Simulation summary

r2SCAN predicts that a (01-15) slab of Ni3Ir2 in R-3m, No. 166 (outermost layer Ni3Ir2, subsurface Ni3Ir2) has a mean in-plane tensile surface stress of 3.1 N/m.